DFT results

formula, case, theory, remark, quadrupole coupling C_Q of ¹¹⁵In [MHz], field-gradient asymmetry η
low-density amorphous InGaZnO4 (5.24 g/cm³), "In atom (bonded to 5 O at 2.09 to 2.17 Å), quenched structure 2, no defects", r²SCAN, "such values missed their lab check, which had only other elements; a learned potential made the glass", 104, 0.69